DFT results

Calculations on PbCl2 in #225 (+3% uniaxial strain along [110], other dimensions held) with MACE-MPA-0 (machine-learned potential) yield an energy relative to the unstrained cell of 4.041 meV/atom and a uniaxial stress, positive in tension of 1.416 GPa.

With GGA-PBEsol, we obtain for In2AlAs3 in P3m1 (-3% uniaxial strain along [1-100]) an energy relative to the unstrained cell of 6.279 meV/atom and a uniaxial stress, positive in tension of -2.409 GPa.

Calculations on ordered Cd0.2Hg0.4Zn0.4Te in #44 (+2.25% uniaxial strain along [100]) with r2SCAN meta-GGA yield an energy relative to the unstrained cell of 2.390 meV/atom and a uniaxial stress, positive in tension of 1.035 GPa.

Calculations on CuNa2F4 in #14 (+3% uniaxial strain along [010], other dimensions held) with SevenNet-l3i5 (machine-learned potential) yield an energy relative to the unstrained cell of 2.234 meV/atom and a uniaxial stress, positive in tension of 1.833 GPa.

With r2SCAN meta-GGA, we obtain for Sc5YN6 in #47 (-2% biaxial strain in the (001) plane) an energy relative to the unstrained cell of 14.98 meV/atom and a mean in-plane stress, positive in tension of -9.943 GPa.

Calculations on Sn3SeTe2 in #164 (+2.4% biaxial strain in the (0001) plane, other dimensions held) with GGA-PBE yield an energy relative to the unstrained cell of 11.08 meV/atom and a mean in-plane stress, positive in tension of 2.187 GPa.

With EAM (force field), we obtain for Co3Al in P-3m1 (-3% uniaxial strain along [11-20], other dimensions held) an energy relative to the unstrained cell of 4.830 meV/atom and a uniaxial stress, positive in tension of -4.883 GPa.

Calculations on AlB2-type YSi2 (+1% biaxial strain in the (0001) plane) with PET-OMAD-S (machine-learned potential) yield an energy relative to the unstrained cell of 2.143 meV/atom and a mean in-plane stress, positive in tension of 1.784 GPa.

With GGA-PBEsol, we obtain for TiSnPb2O6 in #99 (-3% uniaxial strain along [100], other dimensions held) an energy relative to the unstrained cell of 10.99 meV/atom and a uniaxial stress, positive in tension of -8.732 GPa.

Calculations on CSi3 in #156 (-1% biaxial strain in the (0001) plane) with SevenNet-0 (machine-learned potential) yield an energy relative to the unstrained cell of 0.926 meV/atom and a mean in-plane stress, positive in tension of -1.006 GPa.

With r2SCAN meta-GGA, we obtain for zinc-blende Si0.5Ge0.5 (+1.12% shear strain between [110] and [001]) an energy relative to the unstrained cell of 0.627 meV/atom and a shear stress of 0.850 GPa.

Calculations on Al3PAsSb in P3m1 (-4.5% biaxial strain in the (0001) plane, other dimensions held) with PET-MAD-S 1.6 (machine-learned potential) yield an energy relative to the unstrained cell of 51.76 meV/atom and a mean in-plane stress, positive in tension of -8.395 GPa.

Calculations on ZrO2 in P42/nmc (-3% biaxial strain in the (110) plane) with GGA-PBE yield an energy relative to the unstrained cell of 27.13 meV/atom and a mean in-plane stress, positive in tension of -13.12 GPa.

Calculations on MoPb2O5 in #12 (-1% uniaxial strain along [010]) with PET-OMat-S (machine-learned potential) yield an energy relative to the unstrained cell of 0.309 meV/atom and a uniaxial stress, positive in tension of -0.532 GPa.

With MACE-MPA-0 (machine-learned potential), we obtain for ordered Ge0.75Si0.25O2 in #148 (+1.6% uniaxial strain along [1-100], other dimensions held) an energy relative to the unstrained cell of 3.166 meV/atom and a uniaxial stress, positive in tension of 7.185 GPa.

Calculations on ordered Hf0.5Zr0.5NbO4 in #115 (+2% biaxial strain in the (001) plane, other dimensions held) with PET-MAD-S 1.6 (machine-learned potential) yield an energy relative to the unstrained cell of 16.19 meV/atom and a mean in-plane stress, positive in tension of 11.66 GPa.